Computed values

r2SCAN+U gives Hg2Ni3O8Sb (P4_32_12) (temperature: 300) a share of the heat-carrying phonons' scattering that is by four-phonon collisions at 300 K by the Boltzmann equation in r2SCAN+U of 7.3 % and a free path beyond which half of the heat is carried at 300 K by the Boltzmann equation in r2SCAN+U of 33.7 nm.
r2SCAN+U gives CuO (copper oxide) (P4/mbm) (temperature: 300) a share of the heat-carrying phonons' scattering that is by four-phonon collisions at 300 K by the Boltzmann equation in r2SCAN+U of 5.9 % and a free path beyond which half of the heat is carried at 300 K by the Boltzmann equation in r2SCAN+U of 60.6 nm.
r2SCAN+U predicts that Zn10Ni3O16 (zinc nickel oxide) (C2/m) (temperature: 300) has a share of the heat-carrying phonons' scattering that is by four-phonon collisions at 300 K by the Boltzmann equation in r2SCAN+U of 18.1 % and a free path beyond which half of the heat is carried at 300 K by the Boltzmann equation in r2SCAN+U of 26.1 nm.
r2SCAN+U gives calcite-type BCrO3 (temperature: 300, grain: 20) a share of the heat-carrying phonons' scattering that is by four-phonon collisions at 300 K by the Boltzmann equation in r2SCAN+U of 2.8 % and a free path beyond which half of the heat is carried at 300 K by the Boltzmann equation in r2SCAN+U of 73.8 nm.
r2SCAN+U gives Mg2MnF6 (magnesium manganese fluoride) (P-31m) (temperature: 300) a share of the heat-carrying phonons' scattering that is by four-phonon collisions at 300 K by the Boltzmann equation in r2SCAN+U of 6.6 % and a free path beyond which half of the heat is carried at 300 K by the Boltzmann equation in r2SCAN+U of 21.8 nm.
r2SCAN+U predicts that CuPtO2 (copper platinum oxide) (I-4m2) (temperature: 300, grain: 50) has a share of the heat-carrying phonons' scattering that is by four-phonon collisions at 300 K by the Boltzmann equation in r2SCAN+U of 6.9 %, a free path beyond which half of the heat is carried at 300 K by the Boltzmann equation in r2SCAN+U of 263.6 nm and a share of the lattice thermal conductivity in r2SCAN+U at 300 K that is left in grains of 50 nm of 25 %.
r2SCAN+U predicts that Mg3MnO4 (magnesium manganese oxide) (Pm-3m) (temperature: 300, grain: 20) has a share of the heat-carrying phonons' scattering that is by four-phonon collisions at 300 K by the Boltzmann equation in r2SCAN+U of 8.1 % and a free path beyond which half of the heat is carried at 300 K by the Boltzmann equation in r2SCAN+U of 102.8 nm.
r2SCAN+U predicts that Cs5NiO6 (P1) (temperature: 300) has a share of the heat-carrying phonons' scattering that is by four-phonon collisions at 300 K by the Boltzmann equation in r2SCAN+U of 12.3 % and a free path beyond which half of the heat is carried at 300 K by the Boltzmann equation in r2SCAN+U of 5.3 nm.
r2SCAN+U predicts that MgNiO2 (P4/mmm) (temperature: 300, grain: 20) has a share of the heat-carrying phonons' scattering that is by four-phonon collisions at 300 K by the Boltzmann equation in r2SCAN+U of 7.5 % and a free path beyond which half of the heat is carried at 300 K by the Boltzmann equation in r2SCAN+U of 275.7 nm.
r2SCAN+U+rVV10 gives beta-Cl3Ti (P6_3/mcm) a share of the heat-carrying phonons' scattering that is by four-phonon collisions at 300 K by the Boltzmann equation in r2SCAN+U of 26.6 % and a free path beyond which half of the heat is carried at 300 K by the Boltzmann equation in r2SCAN+U of 17.7 nm.
r2SCAN+U predicts that Zn4MnO5 (zinc manganese oxide) (I-4m2) (temperature: 300) has a share of the heat-carrying phonons' scattering that is by four-phonon collisions at 300 K by the Boltzmann equation in r2SCAN+U of 18.3 %, a free path beyond which half of the heat is carried at 300 K by the Boltzmann equation in r2SCAN+U of 92.9 nm and a rise in the lattice thermal conductivity in r2SCAN+U at 300 K with one isotope of each element of 6.4 %.
r2SCAN+U predicts that MoF3 (molybdenum fluoride) (R-3c) (temperature: 300) has a share of the heat-carrying phonons' scattering that is by four-phonon collisions at 300 K by the Boltzmann equation in r2SCAN+U of 11.3 % and a free path beyond which half of the heat is carried at 300 K by the Boltzmann equation in r2SCAN+U of 24.6 nm.